DFT results

| compound | symmetry | case | method | adsorption energy of CO by a learned potential, on a structure that it relaxed and DFT didn't [eV] |
|---|---|---|---|---|
| B2 NiGa | Pm-3m | (110) surface, slab: large | learned potential, on a structure that it relaxed and DFT didn't | -0.88 |
| PtGe5As2 | #2 | (11-2) surface plane, slab: large | learned potential, on a structure that it relaxed and DFT didn't | -0.66 |
| RuIr2Al2Si | #99 | (110) surface plane | learned potential, on a structure that it relaxed and DFT didn't | -1.96 |
| Ta2Au6Al | #12 | (001) surface plane | learned potential, on a structure that it relaxed and DFT didn't | -1.30 |
| Ni2GeAs | #187 | (10-10) surface plane | learned potential, on a structure that it relaxed and DFT didn't | -0.68 |
| NiZrTe2 | P3m1 | (01-13) surface | learned potential, on a structure that it relaxed and DFT didn't | -0.92 |
| Zr3TaN4 | #221 | (100) surface plane | learned potential, on a structure that it relaxed and DFT didn't | -1.23 |